[PBEsol ΔSCF on r2SCAN+rVV10 geometries] (101) face of alpha-cristobalite (SiO₂) bearing 4.9 silicon-bonded CH₃ groups per square nanometer, F atom (bonded to Si of the surface) of reacted XeF2 (split into CH3FXe (with CH3 from the slab, with no bond to the surface) and F (on Si)), areal coverage of 0.61 per square nanometer (remark: its lab check passed, but had no case like this; other products may be lower): F 1s core-level binding energy (CLBE, from the surface's pre-adsorption vacuum level, aligned to one measured peak) = 691.58 eV
[vdW-DF2] Ti(OiPr)4 adsorbed on bare Ru(0001), coverage 0.63 per nm², intact: shortest bond from adsorbate O to surface Ru = 2.31 Å